* Ti2Ta4Al7 (space group R-3m), compare: mixture: LDA volume in LDA 15.60 Å³ per atom, formation energy in LDA -0.288 eV per atom, largest moment on an atom in LDA 0.00 μB
* V₅Sb₄ (space group I4/m, #87): r2SCAN computed band gap 0.0 eV